Relaxed structures from a DFT study of interstitial Cu at the Cd core of the Frank partial of interstitial type in CdTe (F-43m)

They can include metastable forms and reference structures, such as a clean host or a free molecule. Learned potentials proposed many of the starting structures, and made any amorphous part.

The defect in the dipole's cell (Cd312CuTe312, charge +2, net moment 1 μB), relaxed in r2SCAN:
625
Lattice="24.1519 -24.6526 0.0031 23.9229 24.6526 -0.1369 0 0 18.5481" pbc="T T T"
Te 33.363 -8.488 -0.054
Cd 36.139 -7.978 -0.064
Cd 28.05 -7.109 -0.05
Te 36.09 -5.074 -0.067
Cd 38.904 -4.847 -0.068
Te 28.125 -4.253 -0.058
Cd 30.861 -3.445 -0.068
Te 30.909 -0.545 -0.082
Te 22.646 -0.447 -0.056
Cd 25.366 0.461 -0.072
Te 25.315 3.313 -0.072
Te 33.526 3.355 -0.097
Te 19.864 7.137 -0.066
Te 28.047 7.094 -0.094
Cd 22.585 8.012 -0.081
Cd 30.71 8.128 -0.107
Te 22.673 10.863 -0.091
Te 30.764 10.992 -0.113
Te 14.635 11.637 -0.059
Cd 25.364 11.795 -0.103
Cd 17.409 12.194 -0.079
Cd 33.301 12.326 -0.123
Te 25.415 14.637 -0.114
Cd 28.075 15.634 -0.121
Te 28.072 18.47 -0.13
Cd 27.919 -18.434 -0.027
Te 27.922 -15.615 -0.028
Cd 30.614 -14.763 -0.027
Te 14.697 -12.548 0.012
Te 30.63 -11.942 -0.037
Te 22.635 -11.83 -0.028
Cd 33.398 -11.352 -0.042
Cd 17.261 -11.26 -0.011
Cd 25.305 -10.85 -0.037
Te 9.512 -9.491 0.008
Te 17.369 -8.417 -0.01
Cd 12.057 -8.161 0.025
Te 25.35 -8.008 -0.042
Cd 19.945 -7.165 -0.029
Cd 6.763 -5.104 0.018
Te 19.98 -4.304 -0.03
Cd 22.653 -3.305 -0.045
Te 6.703 -2.286 0.005
Cd 4.043 -1.395 -0.004
Cd 17.061 0.307 -0.037
Te 17.019 3.322 0.014
Cd 19.743 4.253 -0.044
Te 11.854 8.554 0.02
Cd 14.693 8.763 -0.037
Te 12.227 -5.337 0.051
Cd 11.819 5.795 0.296
Cd 36.99 -0.243 0.393
Te 8.063 1.552 2.011
Cd 13.666 -1.032 2.091
Cd 45.478 2.383 2.13
Te 40.25 -5.809 2.225
Cd 43.017 -5.194 2.202
Te 16.015 -4.684 2.236
Te 43.162 -2.383 2.178
Cd 40.563 -1.439 2.178
Cd 8.051 -1.245 2.235
Cd 29.49 0.45 2.232
Te 40.48 1.357 2.206
Cd 5.362 2.39 2.188
Te 29.431 3.306 2.236
Te 12.859 4.108 2.236
Cd 32.1 4.309 2.224
Te 37.373 4.495 2.214
Cd 39.959 5.746 2.182
Te 23.959 7.078 2.239
Te 32.108 7.193 2.21
Cd 26.657 8.023 2.223
Cd 34.581 8.663 2.168
Te 26.726 10.87 2.215
Te 18.638 11.081 2.241
Te 34.702 11.505 2.188
Cd 21.369 11.861 2.23
Cd 29.386 11.904 2.202
Te 21.406 14.7 2.215
Te 29.454 14.754 2.195
Cd 24.098 15.602 2.203
Cd 16.089 16.015 2.228
Cd 32.042 15.964 2.19
Te 24.094 18.436 2.184
Cd 26.75 19.416 2.186
Cd 24.095 23.218 2.159
Te 24.183 -23.263 2.274
Te 21.364 -19.457 2.296
Te 29.193 -19.449 2.276
Cd 23.997 -18.432 2.295
Te 16.007 -16.094 2.321
Te 31.918 -15.751 2.28
Te 23.949 -15.608 2.292
Cd 18.607 -14.908 2.306
Cd 26.61 -14.644 2.285
Te 34.684 -12.354 2.303
Te 18.656 -12.078 2.307
Cd 13.296 -11.755 2.325
Te 26.624 -11.814 2.285
Cd 29.325 -10.952 2.282
Cd 21.27 -10.929 2.291
Te 37.431 -9.058 2.254
Te 21.319 -8.083 2.288
Te 29.351 -8.113 2.274
Cd 15.952 -7.54 2.276
Cd 32.1 -7.409 2.267
Cd 23.988 -7.083 2.279
Te 8.223 -5.861 2.311
Te 32.12 -4.529 2.263
Te 24.042 -4.232 2.27
Cd 34.904 -3.967 2.279
Cd 18.57 -3.399 2.29
Cd 26.743 -3.319 2.26
Te 2.812 -2.401 2.322
Te 34.79 -0.982 2.291
Te 18.52 -0.514 2.286
Te 26.777 -0.461 2.25
Cd 21.222 0.47 2.261
Te 21.168 3.332 2.271
Cd 23.899 4.226 2.25
Cd 15.647 4.583 2.258
Cd 7.689 6.092 2.279
Te 15.839 7.503 2.268
Cd 18.589 8.219 2.253
Cd 13.339 12.721 2.257
Te 13.435 -8.921 2.358
Cd 10.802 -4.601 2.365
Cd 10.533 9.47 2.369
Te 10.868 -1.763 2.455
Cd 37.699 1.733 2.476
Cd 36.786 -0.335 4.39
Cd 11.775 5.467 4.445
Cd 38.903 -4.897 4.544
Te 39.012 -2.081 4.452
Cd 44.405 -1.432 4.517
Te 3.984 1.437 4.486
Te 44.329 1.376 4.498
Cd 8.96 2.358 4.539
Cd 35.809 5.106 4.494
Te 41.382 5.051 4.504
Te 28.043 7.094 4.541
Te 35.965 7.926 4.526
Cd 30.705 8.131 4.517
Cd 38.506 9.296 4.491
Te 22.677 10.864 4.547
Te 30.763 10.994 4.519
Cd 25.368 11.803 4.533
Cd 33.299 12.331 4.495
Te 25.423 14.647 4.521
Cd 28.085 15.647 4.512
Cd 20.118 15.684 4.54
Te 20.13 18.509 4.534
Te 28.1 18.486 4.495
Cd 22.817 19.4 4.515
Te 22.868 22.231 4.501
Cd 25.485 -22.251 4.554
Te 25.285 -19.425 4.603
Cd 20.081 -18.526 4.627
Cd 27.926 -18.452 4.595
Te 20.003 -15.72 4.626
Te 27.911 -15.631 4.598
Cd 30.598 -14.778 4.582
Cd 22.638 -14.658 4.615
Te 14.7 -12.53 4.64
Te 30.619 -11.957 4.599
Te 22.63 -11.828 4.615
Cd 33.38 -11.34 4.623
Cd 17.26 -11.228 4.612
Cd 25.301 -10.856 4.607
Te 9.51 -9.485 4.647
Te 33.35 -8.491 4.595
Te 17.347 -8.386 4.597
Te 25.339 -8.015 4.602
Cd 36.134 -8.014 4.584
Cd 19.94 -7.176 4.605
Cd 28.04 -7.122 4.598
Cd 6.793 -5.073 4.607
Te 36.084 -5.119 4.599
Te 19.985 -4.316 4.591
Te 28.098 -4.267 4.589
Cd 14.698 -3.931 4.627
Cd 30.833 -3.474 4.587
Cd 22.654 -3.308 4.586
Te 6.811 -2.243 4.575
Cd 4.124 -1.382 4.616
Te 30.829 -0.568 4.582
Te 22.647 -0.451 4.575
Cd 17.111 0.402 4.613
Cd 25.363 0.458 4.572
Cd 41.703 2.265 4.583
Te 25.312 3.31 4.571
Te 33.532 3.34 4.552
Te 16.973 3.36 4.576
Cd 28.016 4.243 4.556
Cd 19.725 4.253 4.582
Te 8.967 5.164 4.602
Te 19.861 7.138 4.574
Cd 22.585 8.011 4.559
Te 11.835 8.313 4.622
Cd 14.642 8.727 4.571
Te 14.597 11.597 4.577
Cd 17.376 12.154 4.56
Te 17.368 14.994 4.551
Cd 12.037 -8.117 4.675
Te 14.586 -1.074 4.678
Cd 33.47 0.415 4.669
Te 12.144 -5.284 4.75
Te 11.704 1.759 4.937
Cd 11.544 -1.099 5.081
Cd 37.793 2.036 5.436
Cd 42.979 -5.159 6.842
Te 43.056 -2.341 6.809
Cd 40.444 -1.375 6.774
Te 7.661 1.394 6.803
Te 40.234 1.414 6.823
Cd 45.574 2.38 6.816
Cd 32.085 4.323 6.845
Cd 39.979 5.793 6.812
Te 32.087 7.205 6.849
Cd 34.52 8.722 6.815
Te 34.683 11.547 6.828
Cd 29.386 11.905 6.836
Te 29.449 14.753 6.832
Cd 24.102 15.599 6.843
Cd 32.03 15.972 6.823
Te 24.117 18.434 6.833
Cd 26.776 19.418 6.817
Cd 24.132 23.233 6.815
Te 24.282 -23.246 6.916
Te 21.393 -19.463 6.94
Te 29.192 -19.406 6.927
Cd 24.02 -18.43 6.924
Te 31.899 -15.716 6.914
Te 23.965 -15.606 6.93
Cd 18.612 -14.885 6.938
Cd 26.629 -14.646 6.923
Te 34.687 -12.407 6.918
Te 18.644 -12.057 6.937
Te 26.633 -11.814 6.923
Cd 21.264 -10.924 6.933
Cd 29.333 -10.947 6.919
Te 37.428 -9.079 6.899
Te 21.309 -8.078 6.929
Te 29.37 -8.104 6.913
Cd 15.982 -7.597 6.945
Cd 32.118 -7.374 6.916
Cd 23.979 -7.079 6.919
Te 40.224 -5.812 6.871
Te 16.1 -4.748 6.928
Te 32.158 -4.494 6.901
Te 24.027 -4.229 6.914
Cd 34.927 -3.825 6.887
Cd 18.618 -3.383 6.912
Cd 26.729 -3.32 6.91
Te 2.849 -2.395 6.928
Te 35.044 -0.855 6.855
Te 18.562 -0.505 6.911
Te 26.757 -0.463 6.908
Cd 29.467 0.44 6.914
Cd 21.252 0.475 6.899
Cd 5.054 2.437 6.885
Te 21.159 3.337 6.901
Te 29.425 3.302 6.878
Cd 23.89 4.228 6.888
Te 37.379 4.489 6.879
Cd 7.703 6.143 6.91
Te 23.963 7.078 6.876
Te 15.812 7.489 6.905
Cd 26.659 8.025 6.86
Cd 18.581 8.214 6.892
Cd 10.533 9.398 6.914
Te 26.726 10.871 6.85
Te 18.631 11.074 6.882
Cd 21.365 11.855 6.866
Cd 13.334 12.705 6.901
Te 21.409 14.696 6.859
Cd 16.083 16.012 6.872
Te 16.003 -16.06 6.954
Cd 13.299 -11.762 6.958
Te 13.446 -8.932 6.974
Te 8.164 -5.853 6.954
Cd 8.067 -1.418 6.958
Cd 15.906 4.535 6.965
Cd 10.696 -4.527 7.083
Te 12.977 4.718 7.099
Te 10.744 -1.758 7.597
Te 12.006 2.138 7.644
Te 14.542 -0.91 8.82
Cd 9.204 2.52 8.807
Te 39.055 -2.066 9.127
Te 44.237 1.383 9.095
Cd 41.617 2.337 9.122
Cd 37.445 2.417 9.057
Te 41.396 5.111 9.132
Te 35.958 7.984 9.139
Te 28.076 18.469 9.147
Cd 22.815 19.425 9.142
Te 22.82 22.258 9.121
Cd 27.92 -18.437 9.25
Te 27.919 -15.618 9.249
Cd 22.645 -14.653 9.247
Te 30.623 -11.951 9.241
Te 22.638 -11.823 9.247
Cd 33.393 -11.367 9.238
Cd 25.308 -10.847 9.24
Te 33.353 -8.506 9.228
Te 25.348 -8.006 9.235
Cd 36.13 -7.994 9.211
Cd 28.048 -7.108 9.229
Te 36.071 -5.1 9.194
Cd 38.885 -4.882 9.194
Te 19.981 -4.3 9.25
Te 28.12 -4.252 9.223
Cd 14.673 -3.753 9.158
Cd 30.856 -3.448 9.22
Cd 22.654 -3.304 9.241
Cd 44.329 -1.434 9.153
Te 30.924 -0.543 9.211
Te 22.646 -0.446 9.231
Cd 17.062 0.309 9.238
Cd 33.608 0.398 9.246
Cd 25.366 0.461 9.241
Te 3.927 1.424 9.244
Te 25.308 3.313 9.209
Te 33.516 3.351 9.176
Cd 28.014 4.245 9.198
Cd 19.742 4.254 9.232
Cd 35.684 5.212 9.201
Te 9.048 5.26 9.219
Te 19.863 7.139 9.209
Te 28.037 7.096 9.182
Cd 22.585 8.012 9.194
Cd 30.693 8.14 9.168
Cd 14.692 8.762 9.238
Cd 38.538 9.315 9.153
Te 22.675 10.863 9.185
Te 30.759 11.001 9.158
Te 14.634 11.635 9.218
Cd 25.366 11.795 9.171
Cd 17.409 12.192 9.205
Cd 33.288 12.348 9.15
Te 25.419 14.637 9.161
Te 17.377 15.029 9.201
Cd 28.079 15.634 9.153
Cd 20.127 15.713 9.173
Te 20.126 18.538 9.159
Cd 25.453 -22.228 9.276
Te 25.279 -19.407 9.255
Cd 20.116 -18.505 9.259
Te 20.006 -15.702 9.256
Cd 30.611 -14.771 9.25
Te 14.69 -12.512 9.291
Cd 17.265 -11.245 9.27
Te 9.508 -9.474 9.28
Te 17.368 -8.404 9.268
Cd 12.059 -8.156 9.3
Cd 19.948 -7.16 9.252
Te 12.228 -5.333 9.325
Cd 6.769 -5.108 9.292
Te 6.707 -2.289 9.28
Cd 4.048 -1.396 9.277
Cd 36.966 -0.223 9.281
Te 17.018 3.323 9.288
Te 11.853 8.551 9.296
Cd 11.819 5.792 9.571
Te 8.069 1.553 11.287
Cd 13.669 -1.03 11.366
Te 40.329 1.399 11.439
Cd 45.462 2.382 11.43
Te 37.382 4.501 11.414
Cd 24.096 23.223 11.446
Te 37.425 -9.053 11.535
Te 29.365 -8.096 11.549
Cd 32.113 -7.376 11.541
Te 40.216 -5.776 11.524
Cd 42.981 -5.151 11.479
Te 16.014 -4.678 11.512
Te 32.154 -4.497 11.536
Cd 34.94 -3.913 11.539
Te 43.021 -2.335 11.477
Cd 40.386 -1.403 11.542
Cd 8.056 -1.245 11.508
Te 35.079 -0.948 11.519
Te 26.827 -0.448 11.542
Cd 21.22 0.472 11.543
Cd 5.369 2.393 11.465
Te 21.166 3.334 11.548
Te 29.436 3.305 11.512
Te 12.859 4.105 11.509
Cd 23.897 4.23 11.532
Cd 32.09 4.335 11.506
Cd 15.646 4.584 11.532
Cd 39.976 5.766 11.468
Te 23.959 7.08 11.514
Te 32.097 7.217 11.481
Te 15.839 7.505 11.544
Cd 26.656 8.027 11.503
Cd 18.589 8.221 11.529
Cd 34.541 8.722 11.481
Te 26.728 10.873 11.49
Te 18.64 11.083 11.523
Te 34.687 11.552 11.47
Cd 21.371 11.864 11.504
Cd 29.388 11.907 11.48
Cd 13.339 12.727 11.533
Te 21.409 14.703 11.49
Te 29.458 14.756 11.47
Cd 24.101 15.602 11.479
Cd 16.077 16.047 11.52
Cd 32.046 15.965 11.472
Te 24.098 18.436 11.464
Cd 26.754 19.416 11.462
Te 24.172 -23.259 11.557
Te 21.377 -19.455 11.587
Te 29.195 -19.447 11.553
Cd 24.008 -18.425 11.578
Te 16.017 -16.078 11.604
Te 31.919 -15.75 11.558
Te 23.954 -15.601 11.571
Cd 18.62 -14.898 11.585
Cd 26.614 -14.635 11.562
Te 34.685 -12.354 11.582
Te 18.663 -12.069 11.582
Te 26.631 -11.804 11.562
Cd 13.295 -11.739 11.618
Cd 21.277 -10.921 11.569
Cd 29.331 -10.936 11.557
Te 13.433 -8.907 11.638
Te 21.328 -8.075 11.565
Cd 15.953 -7.533 11.556
Cd 23.998 -7.073 11.56
Te 8.227 -5.86 11.588
Cd 10.805 -4.6 11.641
Te 24.06 -4.221 11.55
Cd 18.571 -3.396 11.568
Cd 26.763 -3.304 11.552
Te 2.811 -2.4 11.6
Te 18.518 -0.511 11.563
Cd 29.564 0.442 11.566
Cd 7.692 6.094 11.554
Cd 10.535 9.471 11.646
Te 10.872 -1.762 11.731
Cd 37.633 1.764 12.316
Cu 36.612 -0.261 13.575
Te 38.706 -1.914 13.743
Cd 11.779 5.467 13.718
Cd 25.489 -22.244 13.827
Cd 38.876 -4.729 13.804
Te 6.818 -2.243 13.848
Cd 44.367 -1.426 13.776
Te 22.658 -0.446 13.849
Cd 25.378 0.462 13.845
Te 3.986 1.44 13.76
Te 44.261 1.382 13.768
Cd 41.603 2.232 13.807
Cd 8.963 2.361 13.815
Te 25.319 3.314 13.845
Te 33.557 3.4 13.799
Cd 28.027 4.247 13.834
Te 41.372 5.036 13.781
Cd 35.876 5.118 13.823
Te 19.863 7.138 13.848
Te 28.046 7.098 13.817
Te 35.981 7.938 13.773
Cd 22.586 8.012 13.835
Cd 30.706 8.138 13.808
Cd 14.644 8.732 13.845
Cd 38.515 9.303 13.786
Te 22.681 10.864 13.82
Te 30.763 11 13.798
Cd 25.371 11.803 13.809
Cd 17.375 12.168 13.836
Cd 33.298 12.336 13.803
Te 25.428 14.646 13.795
Te 17.364 15.01 13.83
Cd 28.09 15.646 13.788
Cd 20.115 15.697 13.807
Te 20.117 18.521 13.792
Te 28.105 18.485 13.77
Cd 22.806 19.406 13.786
Te 22.833 22.237 13.767
Te 25.293 -19.419 13.885
Cd 20.062 -18.528 13.905
Cd 27.932 -18.443 13.873
Te 20.002 -15.72 13.904
Te 27.916 -15.622 13.874
Cd 30.602 -14.767 13.857
Cd 22.636 -14.652 13.893
Te 14.708 -12.525 13.92
Te 30.623 -11.945 13.874
Te 22.641 -11.82 13.89
Cd 33.382 -11.322 13.897
Cd 17.267 -11.225 13.892
Cd 25.312 -10.839 13.883
Te 9.51 -9.481 13.934
Te 33.352 -8.472 13.87
Te 17.353 -8.383 13.873
Te 25.366 -7.995 13.878
Cd 36.134 -7.985 13.861
Cd 19.945 -7.173 13.882
Cd 28.068 -7.087 13.874
Cd 6.797 -5.073 13.883
Te 36.066 -5.094 13.879
Te 19.992 -4.312 13.866
Te 28.16 -4.229 13.866
Cd 14.697 -3.928 13.904
Cd 30.897 -3.39 13.858
Cd 22.662 -3.302 13.862
Cd 4.133 -1.379 13.886
Te 31.062 -0.495 13.854
Cd 17.108 0.405 13.889
Cd 33.796 0.493 13.869
Te 16.972 3.362 13.85
Cd 19.724 4.254 13.858
Te 8.97 5.167 13.877
Te 11.838 8.314 13.898
Te 14.598 11.602 13.853
Cd 12.036 -8.113 13.959
Te 12.143 -5.281 14.029
Te 14.586 -1.071 13.955
Te 11.705 1.761 14.217
Cd 11.545 -1.098 14.358
Cd 37.533 1.602 15.142
Cd 40.394 -1.397 15.931
Te 40.194 -5.754 16.117
Cd 42.965 -5.166 16.107
Te 43.013 -2.349 16.065
Cd 29.533 0.439 16.123
Te 7.663 1.396 16.077
Te 40.225 1.375 16.098
Cd 45.556 2.382 16.058
Te 29.449 3.304 16.143
Cd 32.115 4.329 16.123
Te 37.351 4.307 16.079
Cd 39.864 5.69 16.065
Te 32.105 7.21 16.121
Cd 26.663 8.025 16.137
Cd 34.577 8.677 16.115
Te 26.728 10.871 16.127
Te 34.7 11.514 16.11
Cd 21.368 11.855 16.136
Cd 29.388 11.902 16.119
Te 21.412 14.695 16.12
Te 29.449 14.751 16.11
Cd 24.103 15.6 16.112
Cd 32.029 15.973 16.109
Cd 16.075 16.065 16.134
Te 24.118 18.434 16.096
Cd 26.776 19.419 16.086
Cd 24.136 23.238 16.061
Te 24.268 -23.242 16.176
Te 21.387 -19.458 16.213
Te 29.198 -19.402 16.202
Cd 24.011 -18.423 16.199
Te 15.991 -16.133 16.228
Te 31.904 -15.71 16.187
Te 23.97 -15.598 16.205
Cd 18.579 -14.916 16.212
Cd 26.633 -14.631 16.198
Te 34.692 -12.397 16.189
Te 18.644 -12.079 16.21
Cd 13.302 -11.77 16.241
Te 26.649 -11.797 16.197
Cd 21.26 -10.931 16.206
Cd 29.349 -10.914 16.192
Te 37.428 -9.064 16.171
Te 21.316 -8.082 16.201
Te 29.407 -8.067 16.188
Cd 15.982 -7.6 16.22
Cd 32.156 -7.304 16.185
Cd 23.985 -7.075 16.19
Te 8.164 -5.852 16.234
Te 16.1 -4.751 16.202
Te 32.238 -4.413 16.175
Te 24.044 -4.223 16.184
Cd 35.021 -3.723 16.178
Cd 18.616 -3.383 16.184
Cd 26.748 -3.307 16.172
Te 2.851 -2.394 16.192
Cd 8.069 -1.416 16.234
Te 35.309 -0.675 16.208
Te 18.561 -0.505 16.183
Te 26.803 -0.451 16.16
Cd 21.25 0.477 16.165
Cd 5.057 2.441 16.156
Te 21.161 3.339 16.174
Cd 23.893 4.23 16.159
Cd 15.906 4.536 16.241
Cd 7.709 6.149 16.184
Te 23.965 7.081 16.151
Te 15.813 7.491 16.179
Cd 18.582 8.215 16.165
Cd 10.537 9.407 16.187
Te 18.633 11.075 16.151
Cd 13.339 12.719 16.175
Te 13.448 -8.94 16.252
Cd 10.694 -4.525 16.361
Te 12.978 4.72 16.375
Te 10.745 -1.756 16.874
Te 12.008 2.14 16.924
Te 14.542 -0.914 18.093
Cd 9.205 2.521 18.082
Cd 33.561 0.454 18.302
Cd 14.672 -3.756 18.432
Te 39.088 -2.023 18.397
Cd 44.356 -1.419 18.361
Te 44.243 1.39 18.352
Cd 41.599 2.312 18.362
Cd 35.888 4.995 18.39
Te 41.354 5.086 18.385
Te 35.995 7.849 18.411
Cd 38.504 9.271 18.408
Te 17.378 15.031 18.445
Cd 20.132 15.7 18.438
Te 20.133 18.522 18.409
Cd 22.817 19.423 18.405
Te 22.839 22.255 18.369
Cd 25.448 -22.229 18.532
Te 25.278 -19.407 18.524
Cd 20.066 -18.523 18.522
Te 19.993 -15.716 18.528
Cd 22.631 -14.661 18.519
Te 3.923 1.424 18.511
Cd 28.025 4.242 18.456
Te 9.049 5.261 18.494
